Calculated properties

1. amorphous In-Ga-Zn-O (In:Ga:Zn = 3:2:1), Ga atom (bonded to 5 O at 1.82 to 2.05 Å), defect-free, quenched sample 7: r2SCAN meta-GGA (remark: such values missed their lab check; a learned potential made the glass) ⁷¹Ga C_Q 10.9 MHz, asymmetry parameter η of the electric field gradient tensor 0.87
2. amorphous Ga-Zn-O with Ga:Zn = 5:1, Ga atom (bonded to 5 O; 2.75 Å from the defect) at interstitial H (charge +1; as a hydroxyl; nearest metals Ga at 2.4 Å, Zn at 2.5 Å, Zn at 2.5 Å, Ga at 2.6 Å and Ga at 2.8 Å): LAK on r²SCAN geometries (remark: such values missed their lab check; a learned potential made the glass) ⁷¹Ga C_Q 23.6 MHz
3. Ga₂O₃ in the amorphous phase, Ga atom (bonded to 5 O; 3.74 Å from the defect) at interstitial H (charge -1; as H on metal; nearest metals Ga at 1.6 Å, Ga at 2.3 Å, Ga at 3.0 Å, Ga at 3.1 Å and Ga at 3.2 Å): HSE06 on r²SCAN geometries (remark: such values missed their lab check; a learned potential made the glass; usually not the lowest form at this charge) ⁷¹Ga C_Q -16.1 MHz
4. amorphous In-Ga-O with In:Ga = 1:5, Ga atom (bonded to 4 O at 1.85 to 1.89 Å) (the 2nd highest in coupling of 3 such), defect-free, quenched sample 7: HSE06 on r²SCAN geometries (remark: such values missed their lab check; a learned potential made the glass) ⁷¹Ga C_Q 17.5 MHz
5. amorphous Ga-Zn-O with Ga:Zn = 1:5, Ga atom (bonded to 4 O; 3.45 Å from the defect) at interstitial H (charge -1; as a hydroxyl; nearest metals Zn at 2.2 Å, Zn at 2.3 Å, Zn at 2.3 Å, Zn at 2.4 Å and Zn at 2.5 Å): LAK on r²SCAN geometries (remark: such values missed their lab check; a learned potential made the glass; it may ionize in a larger cell; metals trap two of the electrons, and in HSE06 such forms are almost never as stable as charge +1) ⁷¹Ga C_Q -18.1 MHz
6. amorphous Ga-Zn oxide (Ga:Zn = 1:1), Ga atom (bonded to 4 O; 3.66 Å from the defect) at interstitial H (charge -1; as a hydroxyl; nearest metals Zn at 2.2 Å, Ga at 2.5 Å, Zn at 2.5 Å, Zn at 2.7 Å and Ga at 3.0 Å): HSE06 on r²SCAN geometries (remark: such values missed their lab check; a learned potential made the glass; metals trap two of the electrons) ⁷¹Ga C_Q 17.6 MHz
7. amorphous In-Ga-Zn-O (In:Ga:Zn = 2:3:1), Ga atom (bonded to 4 O; 3.99 Å from the defect) at an O vacancy holding one H (charge +1; as H on metal; the missing O was bonded to 1 In and 2 Ga; nearest metals Ga at 1.6 Å, In at 2.5 Å, Ga at 2.8 Å, Ga at 2.8 Å and In at 3.2 Å): HSE06 on r²SCAN geometries (remark: such values missed their lab check; a learned potential made the glass; includes a lasting rearrangement of the glass) ⁷¹Ga C_Q 9.0 MHz
8. amorphous In-Ga-O with In:Ga = 2:1, Ga atom (bonded to 5 O at 1.85 to 2.00 Å), defect-free, quenched sample 3: HSE06 on r²SCAN geometries (remark: such values missed their lab check; a learned potential made the glass) ⁷¹Ga C_Q -17.0 MHz
9. amorphous In-Ga-Zn-O (In:Ga:Zn = 2:1:1), Ga atom (bonded to 4 O; 3.04 Å from the defect) at an O vacancy with one H 2.3 Å away (charge -1; as H on metal; the missing O was bonded to 1 In and 2 Ga; the metals nearest to the vacant site are Ga at 1.7 Å, In at 1.7 Å, Ga at 2.2 Å, Zn at 3.2 Å and In at 3.2 Å): r2SCAN meta-GGA (remark: such values missed their lab check; a learned potential made the glass; it may ionize in a larger cell; metals trap two of the electrons, and in HSE06 such forms are almost never as stable as charge +1) ⁷¹Ga C_Q 21.9 MHz, asymmetry parameter η of the electric field gradient tensor 0.62
10. amorphous Ga-Zn-O with Ga:Zn = 2:1, Ga atom (bonded to 5 O; 3.35 Å from the defect) at interstitial H (charge -1; as a hydroxyl; nearest metals Ga at 2.4 Å, Zn at 2.4 Å, Zn at 2.5 Å, Ga at 3.0 Å and Ga at 3.4 Å): r2SCAN meta-GGA (remark: such values missed their lab check; a learned potential made the glass; metals trap two of the electrons; includes a lasting rearrangement of the glass; the sign means little, as η is near 1) ⁷¹Ga C_Q 20.3 MHz, asymmetry parameter η of the electric field gradient tensor 0.96
11. amorphous In-Ga-Zn-O (In:Ga:Zn = 1:4:1), Ga atom (bonded to 5 O; to 4 O without the defect; 3.55 Å from the defect) at interstitial H (charge -1; as a hydroxyl; nearest metals Ga at 2.4 Å, Ga at 2.5 Å, Ga at 2.6 Å, Ga at 3.0 Å and In at 3.1 Å): HSE06 on r²SCAN geometries (remark: such values missed their lab check; a learned potential made the glass; metals trap two of the electrons, and in HSE06 such forms are almost never as stable as charge +1) ⁷¹Ga C_Q 15.3 MHz
12. amorphous In-Ga-O with In:Ga = 1:1, Ga atom (bonded to 4 O at 1.80 to 1.85 Å), defect-free, quenched sample 6: HSE06 on r²SCAN geometries (remark: such values missed their lab check; a learned potential made the glass; the sign means little, as η is near 1) ⁷¹Ga C_Q 10.6 MHz